DFT results

compound & symmetry & system & functional & remark & result \\
\hline
bare InP(110) & - & S atom (in F3S, which has no bond to the surface; bonded to 3 F) of reacted SF6 (split into F3S (with no bond to the surface), 2 × F (on In) and F (on P)), coverage 0.68 per nm² & r2SCAN on r2SCAN+rVV10 geometries & other products may be lower; less sure, as electrons probably drifted into a level that the hole pulls down; a charge-transfer final state, so the main line may lie higher & Bader charge of S with the core hole (hole charge included) 2.08 e; core-hole-induced increase in the adsorbate's Bader electron count (overestimates CT) 0.61 \\
TaN & P6̄2m, no. 189 & Sᵢ, most stable site, S takes a site of N and pushes that atom out, S next to 5 Ta and 6 N, host N displaced off the lattice sites & DFT (r2SCAN) & - & partial charge on sulfur from Bader analysis -1.18 e; QTAIM atomic basin volume of S 14.3 Å3 \\
(11̄02) face of alpha-phase Al₂O₃, hydroxylated to 4.1 terminally bound and 4.1 bridge-bonded OH per nm² & - & S atom (bonded to H and C, and to Al of the surface; accepting an H bond from O, donating an H bond to O) of intact adsorbed EtSH, coverage 0.82 per nm² & r2SCAN on r2SCAN+rVV10 geometries & at best metastable, as a reacted form is lower & ground-state Bader charge of S -0.48 e; Bader charge of S with the core hole (hole charge included) -0.29 e; core-hole-induced increase in the adsorbate's Bader electron count (overestimates CT) 0.23 \\
Ni₃Al & Pm3̄m, no. 221 & one S atom captured by the Ni monovacancy, S next to 8 Ni and 4 Al & DFT (r2SCAN) & run without spin, though r2SCAN would give the crystal moments & partial charge on sulfur from Bader analysis -0.97 e; QTAIM atomic basin volume of S 15.0 Å3 \\
bare rutile TiO2(110) & - & S atom (in SH; bonded to H, and to Ti of the surface; accepting an H bond from O) of the adsorbed product of the step H2S → SH* + H* (H2S dissociates at a bond to H), coverage 0.87 per nm² & r2SCAN on r2SCAN+rVV10 geometries & the product may have lower forms & ground-state Bader charge of S -0.40 e; Bader charge of S with the core hole (hole charge included) -0.27 e; core-hole-induced increase in the adsorbate's Bader electron count (overestimates CT) 0.42 \\
Si(100)-(2×1), with one F on each dimer atom & - & S atom (in F4S, which has no bond to the surface; bonded to 4 F) of reacted SF6 (split into F4S (with no bond to the surface) and 2 × F (on Si)), coverage 0.85 per nm² & r2SCAN on r2SCAN+rVV10 geometries & other products may be lower & ground-state Bader charge of S 2.63 e \\